HSE06 on r2SCAN geometries run on amorphous InGaZnO4 (cooled at 3 K/ps), O atom (bonded to 2 Ga and 1 Zn at 1.81 to 1.95 Å), defect-free, quenched sample 4 (remark: such values missed their lab check; a learned potential made the glass) finished: C_Q(¹⁷O) = 5.09 MHz